Calculated properties

| compound | space group | functional | m_orb(Co) for M ∥ a [μ_B] | orbital magnetic moment of cobalt with spins along the b axis [μ_B] |
|---|---|---|---|---|
| CoNiZn2 | P4/mmm, #123 | r²SCAN with spin–orbit coupling | 0.070 | 0.067 |